Calculated properties

According to RPBE on rescaled r2SCAN geometries, I bound to a monovacancy in cubic Cu (Fm3̄m) (remark: not checked against measurements; the small cell strains the interstitial, raising its energy) has a log10 of the vacancies per host atom needed to trap half of the I (100 °C) of -49.8, a log10 of the vacancies per host atom needed to trap half of the I (400 °C) of -27.1 and a log10 of the vacancies per host atom needed to trap half of the I (800 °C) of -16.5.

At the r2SCAN+rVV10 on rescaled r2SCAN geometries level, I bound to the N vacancy in cubic TiN (Fm3̄m) (remark: not checked against measurements; the small cell strains the interstitial, raising its energy; the small cell strains the trapped impurity, raising its energy) shows a log10 of the vacancies per host atom needed to trap half of the I (100 °C) of -89.0, a log10 of the vacancies per host atom needed to trap half of the I (400 °C) of -49.0 and a log10 of the vacancies per host atom needed to trap half of the I (800 °C) of -30.4.